Within r²SCAN, orthorhombic Pt$_2$TiGe [Pmm2] (remark: the magnetic order is undecided) is found to have a magnetic moment of 0.01 μB/atom.